Q: What does DFT (r2SCAN) give for zircon-type LuVO4?
A: The lowest optical phonon at the zone centre (negative if imaginary) is 96.99 cm⁻¹.

Task: estimate the optB88-vdW result for tetragonal Zn2GeSiAs4 in No. 82 (remark: doubtful: the gap is so narrow that the bands may be inverted).
Answer: hole mass (harmonic mean over directions) 0.053 m_e